Computed values

KLu2F7 (Cmmm) by r2SCAN shifted to the HSE06 gap -> refractive index at long wavelengths 1.45, electronic permittivity 2.09, refractive index at 589 nm 1.45, birefringence at long wavelengths 0.003, birefringence at 589 nm 0.003, Abbe number 110
Ba2Pd3ZnSn4 (P-4m2) by r²SCAN -> density 7.64 g/cm³
Zr2CoZn16 (R3m) by r²SCAN -> volume 14.5 Å³ per atom
Ru3RhGa4 (Pmmm) by r²SCAN -> bulk modulus 223 GPa
(PCl4)(ICl2) (P-421m) by r2SCAN with spin–orbit coupling -> valence spin splitting 11 meV, conduction spin splitting 0.00 meV
Sn3MoF9 (Cc) by r2SCAN+U -> Curie temperature 0.54 K, mean field temperature 0.80 K, Curie Weiss temperature 0.80 K, magnon bandwidth 0.25 meV, spin wave stiffness 0.99 meV Å², exchange stiffness 0.00 pJ/m
InAlS3 (P21/m) by r2SCAN+rVV10 -> mean electron effective mass 0.74 electron masses
Sr3Zn4Sn2 (C2/m) by r²SCAN -> states at Fermi level with spin-orbit coupling 0.37 per eV per atom
LaMgIn (P-62m) by r²SCAN -> bulk modulus 49 GPa
Y2Cu2Ge3 (Cmcm) by r²SCAN -> field gradient Vzz (Cu) -1.72 ×10²¹ V/m², field gradient's asymmetry (Cu) 0.60, quadrupole coupling size (Cu) 9.17 MHz, highest NQR line (Cu) 4.85 MHz
LaNiCuGa2 (P4/nmm) by r²SCAN -> states at the Fermi level per eV per atom of its element (La 5d) 0.97, states at the Fermi level per eV per atom of its element (La 4f) 0.090, states at the Fermi level per eV per atom of its element (Ni 3d) 0.59, states at the Fermi level per eV per atom of its element (Cu 3d) 0.17, states at the Fermi level per eV per atom of its element (Ga 4s) 0.047, states at the Fermi level per eV per atom of its element (Ga 4p) 0.71
ordered Ba0.5Ca0.5O2 (P-1) by r2SCAN shifted to the HSE06 gap -> refractive index at 589 nm (at 32° from a) 1.73, refractive index at 589 nm (at 37° from c) 1.77, refractive index at 589 nm (at 38° from b) 1.88